Simulation summary

At the r2SCAN level, magnesium scandium aluminum sulfide (MgScAlS4) (space group Imma) shows a directionally averaged hole effective mass (harmonic mean) of 0.582 m_0.
At the r2SCAN level, indium gallium aluminum phosphide (In3Ga2AlP6) (space group Pmm2) shows a directionally averaged hole effective mass (harmonic mean) of 0.237 m_0.